We ran DFT (PBEsol) on TiCrCSi (space group R3m) (-1.5% uniaxial strain along [0001]) and found that its DOS within ~0.2 eV of EF is 0.916 states/eV per atom, its mean Fermi velocity ⟨vF⟩ is 2.341 10⁵ m/s, its strain energy Es is 1.817 meV atom⁻¹ and its uniaxial normal stress (compression negative) is -3.522 GPa. When L12 Fe3Ni (space group Pm-3m) is calculated with r2SCAN meta-GGA, the DOS within ~0.2 eV of EF is 0.995 states/eV per atom, the spin polarization ratio near the Fermi energy is -74.75 % and the largest local spin magnetic moment μ_spin is 2.877 Bohr magnetons. We ran BLYP on Nb2CN (space group Pmm2) and found that its DOS within ~0.2 eV of EF is 0.580 states/eV per atom and its mean Fermi velocity ⟨vF⟩ is 3.451 10⁵ m/s. When RuTiCN (space group No. 186) is calculated with SCAN, the DOS within ~0.2 eV of EF is 0.413 states/eV per atom. We ran WC on fcc gold and found that its DOS within ~0.2 eV of EF is 0.285 states/eV per atom, its mean Fermi velocity ⟨vF⟩ is 13.38 10⁵ m/s, its G_Hill is 23.31 GPa, its Young's modulus E in the Hill approximation is 66.94 GPa, its single-crystal elastic constant C11 is 190.3 GPa and its single-crystal elastic constant C12 is 164.4 GPa. When Au (Fm-3m) is measured, the shear modulus is 27 GPa (approximate value), the Young's modulus is 78 GPa (fcc), the C11 is 189 GPa (fcc) and the C12 is 157 GPa (fcc, single crystal, 298 K). When 1T-tantalum(IV) selenide is calculated with optB88-vdW, the DOS within ~0.2 eV of EF is 0.550 states/eV per atom and the mean Fermi velocity ⟨vF⟩ is 4.926 10⁵ m/s. We ran DFT (PBE) on NbW2Si6 (space group No. 21) and found that its DOS within ~0.2 eV of EF is 0.254 states/eV per atom. When FeCo2Ni (space group P4mm) (on the lattice of FeCo2Pd) is calculated with DFT (PBE), the DOS within ~0.2 eV of EF is 0.964 states/eV per atom, the mean Fermi velocity ⟨vF⟩ is 3.069 10⁵ m/s, the spin polarization ratio near the Fermi energy is -63.14 %, the largest local spin magnetic moment μ_spin is 2.782 Bohr magnetons, the direction-averaged Drude plasma frequency is 5.986 eV and the Drude ħω_p (ab-plane component) is 6.260 eV.